{"formula": "ordered Ca0.5Sr0.5ZnSn", "sg": "P-3m1", "xc": "PET-OMat-S (machine-learned potential)", "volume [Å^3/atom]": 26.7}